Formula	System	Functional	Remark	Result
gaseous FeCp2	-	PBE0-D3(BJ)	-	electric dipole moment 0.00 D; ε_HOMO -5.84 eV; calculated E_gap (HOMO-LUMO) 5.69 eV; ZPE 448.3 kJ/mol; standard entropy S° at 298 K 355 J/(mol K); harmonic wavenumber of the strongest infrared band 490 cm⁻¹
Ge-Ge bond breaking by HF in aqueous germanium etching (cluster model GeH(GeH₃)F-GeH₃)	microsolvated by 3 extra waters, 1 mol/L etchant, associative route	PBE0-D3(BJ)/SMD//B3LYP-D4	this method missed its lab check; in ωB97M-V/SMD it lies below a neighboring minimum, so is no barrier from that side	free energy of activation from the separated reactants to the first transition state at 25 °C (Ge–F bond formation with 2 hydrogen transfers) 42.0 kJ/mol; free energy of the second transition state (Ge–Ge bond breaking) with respect to the isolated reactants at 25 °C 145.8 kJ/mol; Gibbs energy ΔG of transition state 3 (involving 2 hydrogen transfers) at 25 °C referenced to the reactants at infinite separation 141.2 kJ/mol
freestanding (1̄01)-oriented monoclinic Hf₀.₅Zr₀.₅O₂ (P21/c) thin film with a thickness of 8 cation layers	alternately stacked Hf and Zr planes, NH replacing O at a coverage of 1 per 35 Å² cell on each face	LDA on r²SCAN+rVV10 geometries	not checked against measurements; sensitive to the arrangement of H	magnitude of the vacuum-level offset between the two faces 0.01 eV
m-hafnium(IV) oxide	B in an interstitial position, spin magnetic moments of 1 and 0 μB in charge states 0 and -1, respectively	DFT (r2SCAN)	one charge is never the lowest (negative U); such energies were too low in their lab check	vertical photoionization energy for electron emission from charge state -1 2.06 eV